DFT results

With r²SCAN molecular dynamics, we obtain for the recoil ejection of Cl from the surface of initially bare amorphous InGaZnO4, then with 0.9 HCl per nm² added (primary knock-on atom Cl in the topmost position, 2 Cl–Zn bonds to the slab, directed along the normal toward vacuum, 1.16 nm² cell, 0 K) (remark: not checked against measurements; a learned potential made the glass) an outward kinetic energy of escaped chlorine (estimated, 6.841 eV recoil) of 2.13 eV.
With r²SCAN molecular dynamics, we obtain for the recoil ejection of Cl from the surface of chlorinated α-Al2O3(0001), with 5.1 terminal Cl and 5.1 bridging OH per nm² (kick along the outward normal to the Cl atom, which has 1 Cl-Al bond to the surface and is outermost, 1.37 nm² cell at 0 K) (remark: not checked against measurements) an outward kinetic energy of escaped chlorine (estimated, 6.463 eV recoil) of 0.17 eV and an outward kinetic energy of escaped chlorine (estimated, 7.853 eV recoil) of 1.84 eV.
With r²SCAN molecular dynamics, we obtain for the recoil ejection of Cl from the surface of initially bare Mo(100), then modified (added Cl: 10.1 per nm²) (kick along the outward normal to the Cl atom, which has 2 Cl-Mo bonds to the surface and is outermost, 0.79 nm² cell at 0 K) (remark: not checked against measurements) an outward kinetic energy of escaped chlorine (estimated, 3.985 eV recoil) of 0.19 eV and an outward kinetic energy of escaped chlorine (estimated, 5.71 eV recoil) of 1.83 eV.